Crystal & System & Theory & Remark & Electron collisional ionisation rate coefficient in a Maxwellian plasma with kT_e = 2 eV [m³/s] & Electron collisional ionisation rate coefficient in a Maxwellian plasma with kT_e = 3 eV [m³/s] & Electron collisional ionisation rate coefficient in a Maxwellian plasma with kT_e = 5 eV [m³/s] & Electron collisional ionisation rate coefficient in a Maxwellian plasma with kT_e = 10 eV [m³/s] \\
\hline
gaseous SnHF & name: fluorohydridotin & binary-encounter-Bethe (BEB) theory on G0W0 levels//ωB97X-D3(BJ) & not checked against measurements & 2.3e-16 & 1.6e-15 & 9.4e-15 & 4.4e-14 \\